Computed values

crystal, case, functional, remark, quadrupole coupling C_Q of ¹⁷O [MHz]
a-InGaZnO4 at a low density of 5.24 g/cm³, "O atom (bonded to 2 In and 2 Zn; 3.08 Å from the defect) at interstitial H (charge -1; as H on metal; nearest metals In at 1.8 Å, In at 2.9 Å, Zn at 3.3 Å, In at 3.4 Å and Zn at 3.5 Å)", LAK on r²SCAN geometries, such values missed their lab check; a learned potential made the glass; usually not the lowest form at this charge, 1.77